Calculated properties

tetragonal SrIrPdGa2 (P4/nmm); DFT (r2SCAN); elastic constant C11: 151 GPa; elastic constant C12: 65.1 GPa; elastic constant C13: 80.9 GPa; elastic constant C33: 130 GPa; elastic constant C44: 35.0 GPa; elastic constant C66: 35.1 GPa
tetragonal LiBiCu2O4 (P4/nmm); DFT (r2SCAN); effective mass of holes in the a–b plane: 1.5 m_e; m_h* (∥ c): 3.7 m_e
cubic RbK2Bi (Fm-3m); r²SCAN+rVV10; ΔE_f: -0.52 eV per atom
monoclinic Tl2(SeH)I (P2_1/m); r²SCAN+rVV10 shifted to the HSE06 gap; n (λ = 589 nm, E at 7° to a): 2.84; refractive index (589 nm, nearly ⊥ ab plane): 3.09; refractive index n_b at 589 nm: 3.30